Computed values

Q: What does r2SCAN meta-GGA give for ScZr2Sb (Cmcm)?
A: The colour parameter L* is 74, the CIELAB a* is -2, the b* (CIELAB color) is 1 and the chroma (C*_ab) is 2.

Q: What does r2SCAN+rVV10 give for Li2Ba3I8 (C2/m)?
A: The ΔE_f is -1.77 eV/atom.

Task: estimate the r2SCAN meta-GGA result for PrSi2P6 (Cmc21).
Answer: energy spacing of the two uppermost valence bands 0.16 eV

Q: What does HSE06 hybrid DFT give for C11H24BrNO2 (P-1)?
A: The calculated band gap is 5.81 eV.